N-terminated ε-TaN(10-11) surface with one N atom 2.4 Å below it replaced by Ga; rev-vdW-DF2; perpendicular height of gallium measured from the outermost atoms of the clean surface -2.10 Å; off-site displacement of Ga 0.36 Å; distance from the gallium atom to its nearest nitrogen neighbor 2.32 Å; distance from the gallium atom to its nearest tantalum neighbor 2.34 Å; net Bader charge of Ga -0.49 e; largest atomic displacement in the host lattice 0.56 Å